First-principles data

formula & space group & system & method & result \\
\hline
tetragonal Pb$_{2}$ZrTiO$_{6}$ (lead zirconate titanate 50/50) & P4/mmm & started as P4/mmm & DFT (PBE) & lowest optical phonon at the zone centre (negative if imaginary) -274.3 cm⁻¹ \\
monoclinic Hg$_{3}$Cd$_{4}$SeTe$_{6}$ & Cm & - & PET-MAD-S 1.6 (machine-learned potential) & lowest optical phonon at the zone centre (negative if imaginary) 16.65 cm⁻¹ \\
hcp copper & - & - & r2SCAN meta-GGA & lowest optical phonon at the zone centre (negative if imaginary) 113.8 cm⁻¹ \\
tetragonal SiGeO$_{4}$ & I4$_{1}$md & +2% uniaxial strain along [001] & DFT (PBEsol) & lowest optical phonon at the zone centre (negative if imaginary) 189.3 cm⁻¹ \\
hexagonal AgIn & P-6m2 & - & DFT (PBEsol) & lowest optical phonon at the zone centre (negative if imaginary) 75.70 cm⁻¹ \\
CaBaSn2O6 & P4/mmm & - & MACE-MPA-0 (machine-learned potential) & lowest optical phonon at the zone centre (negative if imaginary) -126.6 cm⁻¹ \\
tetragonal InAuSb$_{2}$ & P-4m2 & - & SevenNet-l3i5 (machine-learned potential) & lowest optical phonon at the zone centre (negative if imaginary) 15.62 cm⁻¹ \\
tetragonal SnCd$_{3}$Se$_{3}$Te & P4mm & - & DFT-LDA & lowest optical phonon at the zone centre (negative if imaginary) 30.45 cm⁻¹ \\
Ga2AlAs3 & Imm2 & - & SevenNet-l3i5 (machine-learned potential) & lowest optical phonon at the zone centre (negative if imaginary) 80.70 cm⁻¹ \\
zinc-blende indium mononitride & - & -2% uniaxial strain along [111] & GFN1-xTB (tight binding) & lowest optical phonon at the zone centre (negative if imaginary) 427.2 cm⁻¹ \\
Ni₂PdIrSi₄ & Pm, no. 6 & - & PET-OMat-S (machine-learned potential) & lowest optical phonon at the zone centre (negative if imaginary) 97.51 cm⁻¹ \\
orthorhombic SnSiO$_{4}$ & Cmmm & +1.6% biaxial strain in the (100) plane & DFT (PBE) & lowest optical phonon at the zone centre (negative if imaginary) 147.9 cm⁻¹; mean electronic relative permittivity 4.291 \\
trigonal GeSi$_{2}$ & P-3m1 & - & GFN1-xTB (tight binding) & lowest optical phonon at the zone centre (negative if imaginary) 60.66 cm⁻¹ \\
rhombohedral ThGa$_{2}$C & R-3m & - & r2SCAN meta-GGA & lowest optical phonon at the zone centre (negative if imaginary) -254.5 cm⁻¹ \\
rhombohedral RuTa$_{3}$O$_{8}$ & R-3 & - & SevenNet-0 (machine-learned potential) & lowest optical phonon at the zone centre (negative if imaginary) -74.25 cm⁻¹ \\
monoclinic YGa$_{2}$AlN$_{4}$ & Pm & - & DFT (PBE) & lowest optical phonon at the zone centre (negative if imaginary) 118.9 cm⁻¹ \\